Crystal; Space group; Method; Non-polar reference's energy above the crystal [meV/atom]
YVO2(SeO3)2; No. 39; r2SCAN meta-GGA; 393